Calculated properties

1. diamond (carbon), substitutional Zr, charge +1, spin 1/2, about Cs symmetry, nucleus: Zr with 12 C at 1.90 to 2.65 Å, part of the defect, 1.9 Å from the atom with the most spin: HSE06 net f spin on the atom (in its PAW sphere) 0.004 electrons